DFT results

Q: What does r2SCAN meta-GGA give for intermetallic ScTc in #51?
A: The E_f is -0.03 eV atom⁻¹.

Q: What does r2SCAN meta-GGA give for cubic SrNbO₃?
A: The E_f is -3.09 eV atom⁻¹.

Q: What does r2SCAN meta-GGA give for niobium nickel germanide (Nb₄NiGe) in #124?
A: The E_f is -0.30 eV atom⁻¹.

Task: estimate the r2SCAN meta-GGA result for 1T-TiSe₂.
Answer: E_f -1.30 eV atom⁻¹

Task: estimate the r2SCAN meta-GGA result for WC-type NbN in P-6m2.
Answer: E_f -1.34 eV atom⁻¹
As measured, NbN (phase not stated) has a formation enthalpy of -59 kcal/mol, or -1.28 eV/atom (298 K).

Q: What does HSE06 hybrid DFT give for ordered Ba₀.₂Sr₀.₈TiO₃ in #123?
A: The E_f is -3.26 eV atom⁻¹.

Q: What does r2SCAN meta-GGA give for intermetallic Ba₂Ag₃Hg₂ in #63?
A: The E_f is -0.35 eV atom⁻¹.

Q: What does r2SCAN+rVV10 give for Ta2O3(TeO3)2 in P21/c?
A: The E_f is -2.21 eV atom⁻¹.

Q: What does HSE06 hybrid DFT give for Hf₂ON₂ in #1?
A: The E_f is -2.32 eV atom⁻¹.

Task: estimate the r2SCAN meta-GGA result for tungsten boride (W₂B) in #87.
Answer: E_f -0.27 eV atom⁻¹
When W2B (I4/mcm) is measured, the formation enthalpy is -87 kJ/mol (single crystal).

Q: What does r2SCAN meta-GGA give for intermetallic Ca₄GdBi₃ in #162?
A: The E_f is -0.96 eV atom⁻¹.

Task: estimate the r2SCAN+rVV10 result for cubic Cs₂TiI₆.
Answer: E_f -1.33 eV atom⁻¹

Task: estimate the r2SCAN meta-GGA result for nickel gallium germanide (Ni₄Ga₃Ge) in #146.
Answer: E_f -0.36 eV atom⁻¹

Task: estimate the optB86b-vdW result for ThSbTe in #129.
Answer: E_f -1.06 eV atom⁻¹

Task: estimate the r2SCAN meta-GGA result for YZr2N3 in P-3m1.
Answer: E_f -1.96 eV atom⁻¹

Task: estimate the r2SCAN+U result for Sr₂Mn(CO₃)F₅ in #14.
Answer: E_f -3.08 eV atom⁻¹

Task: estimate the r2SCAN meta-GGA result for Ti₃C₂Sb in #194.
Answer: E_f -0.85 eV atom⁻¹

Q: What does r2SCAN+rVV10 give for Th₄GeAs₃ in #221?
A: The E_f is -1.45 eV atom⁻¹.

Q: What does r2SCAN meta-GGA give for calcium yttrium oxide (CaY₂O₄) in #227?
A: The E_f is -3.63 eV atom⁻¹.

Task: estimate the DFT (PBEsol) result for lanthanum telluride (La₂Te) in #166.
Answer: E_f -0.83 eV atom⁻¹

Task: estimate the r2SCAN+rVV10 result for ordered Cd₀.₂₅Zn₀.₇₅S in #215.
Answer: E_f -0.91 eV atom⁻¹

Q: What does r2SCAN meta-GGA give for SnO2 in Fd-3m?
A: The E_f is -1.32 eV atom⁻¹.
In experiments on SnO2 (tetragonal, P42/mnm), the formation enthalpy is -580.7 kJ/mol (298 K).

Q: What does r2SCAN+rVV10 give for Ti₈Al₄CN₃ in #164?
A: The E_f is -1.19 eV atom⁻¹.

Task: estimate the r2SCAN meta-GGA result for scandium titanium oxide (Sc₂TiO₅) in #36.
Answer: E_f -3.68 eV atom⁻¹